Computed values

Within mBEEF, Nb$_{4}$MoC$_{2}$N$_{3}$ (#187) is found to have an E$_{form}$ of -0.80 eV atom⁻¹.

Within DFT-HSE06, TiNbMo$_{2}$O$_{6}$ (#146) (remark: doubtful: it includes the strain energy of another functional's geometry) is found to have an E$_{form}$ of -2.19 eV atom⁻¹.